DFT results

When Cd2HgZn2S5 (Cm) is calculated with LDA, the electron band mass is 0.08 m0.
We ran r²SCAN on Ti4FeRu3Al8 (P-43m) (remark: doubtful) and found that its electron band mass is 0.50 m0.
When AgAlSSe (Cc) is calculated with rMS-RPBEl, the electron band mass is 0.19 m0.
When Ga6AlInAs6Sb2 (Pm) is calculated with r2SCAN+D3(BJ) (remark: doubtful: the gap is so narrow that the bands may be inverted), the electron band mass is 0.04 m0.
We ran r²SCAN on Cs2RbAg3As2 (R-3m) and found that its electron band mass is 0.46 m0.
We ran r2SCAN+D3(BJ) on Bi3SbSeTe5 (Pm) and found that its electron band mass is 0.12 m0.
When a free-standing 2D crystal of SiP (R3m) (N = 2 layers) is calculated with HLE17, the electron band mass is 0.30 m0.
When a free-standing 2D crystal of 4H-AgI (N = 2 layers) is calculated with r2SCAN+D3(BJ), the electron band mass is 0.35 m0.
When 3R-MoS2 (R3m) is calculated with r2SCAN+rVV10, the electron band mass is 0.66 m0. As measured, MoS2 (P63/mmc) has an electron mass of 0.85 m_e (approximate, electron-doped surface layer, density of order 1e13 cm-2, ARPES).
When Cu2InAlTe4 (I-42m) is calculated with HSE06, the electron band mass is 0.12 m0.
We ran rev-vdW-DF2 on MgAsSe3 (R-3) and found that its electron band mass is 0.56 m0.
We ran PBEsol on Ga3PAsSb (Cmc21) (remark: doubtful: the gap is so narrow that the bands may be inverted) and found that its electron band mass is 0.05 m0.